| Compound | System | Theory | Remark | Quadrupole coupling C_Q of ¹⁷O [MHz] |
|---|---|---|---|---|
| low-density amorphous InGaZnO$_4$ (4.75 g/cm³) | O atom (bonded to 1 Ga and 2 Zn; 3.29 Å from the defect) at an O vacancy holding one H (charge +1; as H on metal; the missing O was bonded to 1 In and 3 Zn; nearest metals Zn at 1.9 Å, In at 1.9 Å, Zn at 2.0 Å, Zn at 3.1 Å and Zn at 3.2 Å) | LAK on r2SCAN geometries | such values missed their lab check; a learned potential made the glass | 4.33 |